Simulation summary

Within r²SCAN, Ca2GaIr2Mg3 [Cm, monoclinic] is found to have an interband ε2 at 0.5 eV of 88, an interband ε2 at 0.75 eV of 51, an interband ε2 at 1 eV of 31, an interband ε2 at 1.25 eV of 23, an interband ε2 at 1.5 eV of 18 and an interband ε2 at 2 eV of 16.